rev-vdW-DF2 predicts that the band of the symmetric C-H stretch of CH3 bonded to Si (2 modes per cell) at the reacting site before the step O-H* + O-SiMe2(NMe2)* → (O)2SiMe2* + HNMe2 (earlier: SiMe2(NMe2)2 binds at O-H and loses NMe2 as HNMe2) on hydroxylated α-Al$_2$O$_3$(0001) surface with 15.3 bridging OH groups per nm² (lateral cell size 1.4 nm²) has a mean bond length ⟨r⟩ of the stretching bonds of 1.103 Å. HISS predicts that Hf-site Zn near the a-HfO$_2$/a-InGa$_3$Zn$_2$O$_8$ interface (6-coordinated site (all O) in amorphous InGa$_3$Zn$_2$O$_8$, 0.1 Å away from interface 1) (remark: one site in one model; a metastable level in HSE06; includes a wider rearrangement of the stack; not converged with the cell's size; the same calculation in HSE06 missed its lab check) has a 0/-1 CTL referenced to the VBM of amorphous InGa$_3$Zn$_2$O$_8$ of 2.20 eV.